Simulation summary

At the r2SCAN with spin–orbit coupling level, the cesium titanium sulfide Cs₄Ti₃S₁₄ (space group C2/c) shows a valence-band spin splitting of 0.00 meV, a spin-splitting coefficient αVB of 0.00 eV Å, a conduction-electron spin splitting of 0.00 meV and a linear spin-splitting coefficient of the conduction band of 0.00 eV Å.

At the r2SCAN with spin–orbit coupling level, C₂₀H₆F₁₂O₁₂S₄ (space group P1̄) shows a valence-band spin splitting of 0.00 meV, a spin-splitting coefficient αVB of 0.00 eV Å, a conduction-electron spin splitting of 0.00 meV and a linear spin-splitting coefficient of the conduction band of 0.00 eV Å.

At the r2SCAN with spin–orbit coupling level, the calcium gallium vanadium oxide Ca₂GaVO₆ (space group P2₁/c) shows a valence-band spin splitting of 0.00 meV, a spin-splitting coefficient αVB of 0.00 eV Å, a conduction-electron spin splitting of 0.00 meV and a linear spin-splitting coefficient of the conduction band of 0.00 eV Å.

According to r2SCAN with spin–orbit coupling, BaIr4S8 (space group C2/m) has a valence-band spin splitting of 0.00 meV, a spin-splitting coefficient αVB of 0.00 eV Å, a conduction-electron spin splitting of 0.00 meV and a linear spin-splitting coefficient of the conduction band of 0.00 eV Å.

According to r2SCAN with spin–orbit coupling, C₁₈H₁₆Cl₂N₂O₂ (space group P1̄) has a valence-band spin splitting of 0.00 meV, a spin-splitting coefficient αVB of 0.00 eV Å, a conduction-electron spin splitting of 0.00 meV and a linear spin-splitting coefficient of the conduction band of 0.00 eV Å.

At the r2SCAN with spin–orbit coupling level, the gallium telluride Ga₂Te₅ (space group I4/m) shows a valence-band spin splitting of 0.00 meV, a spin-splitting coefficient αVB of 0.00 eV Å, a conduction-electron spin splitting of 0.00 meV and a linear spin-splitting coefficient of the conduction band of 0.00 eV Å.

At the r2SCAN with spin–orbit coupling level, Ag₂SnGeBr₆ (space group R3) shows a valence-band spin splitting of 34 meV, a spin-splitting coefficient αVB of 0.43 eV Å and a conduction-electron spin splitting of 46 meV.

According to r2SCAN with spin–orbit coupling, the strontium oxide SrO (space group P6₃/mmc) has a valence-band spin splitting of 0.00 meV, a spin-splitting coefficient αVB of 0.00 eV Å, a conduction-electron spin splitting of 0.00 meV and a linear spin-splitting coefficient of the conduction band of 0.00 eV Å.

According to r2SCAN with spin–orbit coupling, LaSb₅O₁₂ (space group R3̄m) has a valence-band spin splitting of 0.00 meV, a spin-splitting coefficient αVB of 0.00 eV Å, a conduction-electron spin splitting of 0.00 meV and a linear spin-splitting coefficient of the conduction band of 0.00 eV Å.

At the r2SCAN with spin–orbit coupling level, TlSbP₂S₆ (space group P2₁) shows a valence-band spin splitting of 0.00 meV, a spin-splitting coefficient αVB of 0.06 eV Å and a conduction-electron spin splitting of 120 meV.

According to r2SCAN with spin–orbit coupling, C₁₃H₁₃N₃O₄ (space group Pc) has a valence-band spin splitting of 0.00 meV and a conduction-electron spin splitting of 0.00 meV.

At the r2SCAN with spin–orbit coupling level, CsAsF6 (space group R-3) shows a valence-band spin splitting of 0.00 meV, a spin-splitting coefficient αVB of 0.00 eV Å, a conduction-electron spin splitting of 0.00 meV and a linear spin-splitting coefficient of the conduction band of 0.00 eV Å.

At the r2SCAN with spin–orbit coupling level, Y₃Si₆N₁₁ (space group P4bm) shows a valence-band spin splitting of 0.00 meV and a conduction-electron spin splitting of 1 meV.

According to r2SCAN with spin–orbit coupling, the yttrium indium selenide YIn₃Se₄ (space group R3̄m) has a valence-band spin splitting of 0.00 meV, a spin-splitting coefficient αVB of 0.00 eV Å, a conduction-electron spin splitting of 0.00 meV and a linear spin-splitting coefficient of the conduction band of 0.00 eV Å.

According to r2SCAN with spin–orbit coupling, Y₂SiO₅ (space group P2₁/c) has a valence-band spin splitting of 0.00 meV, a spin-splitting coefficient αVB of 0.00 eV Å, a conduction-electron spin splitting of 0.00 meV and a linear spin-splitting coefficient of the conduction band of 0.00 eV Å.

At the r2SCAN with spin–orbit coupling level, C₁₄H₁₂N₂NiO₂ (space group P2₁/c) shows a valence-band spin splitting of 0.00 meV, a spin-splitting coefficient αVB of 0.00 eV Å, a conduction-electron spin splitting of 0.00 meV and a linear spin-splitting coefficient of the conduction band of 0.00 eV Å.

According to r2SCAN with spin–orbit coupling, C₁₆H₂₀AuN₄NaO₄S₆ (space group P1̄) has a valence-band spin splitting of 0.00 meV, a spin-splitting coefficient αVB of 0.00 eV Å, a conduction-electron spin splitting of 0.00 meV and a linear spin-splitting coefficient of the conduction band of 0.00 eV Å.

At the r2SCAN with spin–orbit coupling level, TiSi2-type RuAl₂ shows a valence-band spin splitting of 0.00 meV, a spin-splitting coefficient αVB of 0.00 eV Å, a conduction-electron spin splitting of 0.00 meV and a linear spin-splitting coefficient of the conduction band of 0.00 eV Å.

At the r2SCAN with spin–orbit coupling level, SrPbSiS₄ (space group P2₁/m) shows a valence-band spin splitting of 0.00 meV, a spin-splitting coefficient αVB of 0.00 eV Å, a conduction-electron spin splitting of 0.00 meV and a linear spin-splitting coefficient of the conduction band of 0.00 eV Å.

At the r2SCAN with spin–orbit coupling level, the thallium indium gallium bromide Tl₂InGaBr₄ (space group P2/m) shows a valence-band spin splitting of 0.00 meV, a spin-splitting coefficient αVB of 0.00 eV Å, a conduction-electron spin splitting of 0.00 meV and a linear spin-splitting coefficient of the conduction band of 0.00 eV Å.

According to r2SCAN with spin–orbit coupling, the sodium ruthenium hydride Na₄RuH₆ (space group R3̄c) has a valence-band spin splitting of 0.00 meV, a spin-splitting coefficient αVB of 0.00 eV Å, a conduction-electron spin splitting of 0.00 meV and a linear spin-splitting coefficient of the conduction band of 0.00 eV Å.

According to r2SCAN with spin–orbit coupling, Rb2NaGaCl6 (space group P-3m1) has a valence-band spin splitting of 0.00 meV, a spin-splitting coefficient αVB of 0.00 eV Å, a conduction-electron spin splitting of 0.00 meV and a linear spin-splitting coefficient of the conduction band of 0.00 eV Å.

At the r2SCAN with spin–orbit coupling level, PSF₃ (space group P2₁/c) shows a valence-band spin splitting of 0.00 meV, a spin-splitting coefficient αVB of 0.00 eV Å, a conduction-electron spin splitting of 0.00 meV and a linear spin-splitting coefficient of the conduction band of 0.00 eV Å.

At the r2SCAN with spin–orbit coupling level, AcHAt2 (space group R3m) shows a valence-band spin splitting of 4 meV, a spin-splitting coefficient αVB of 0.08 eV Å and a conduction-electron spin splitting of 0.00 meV.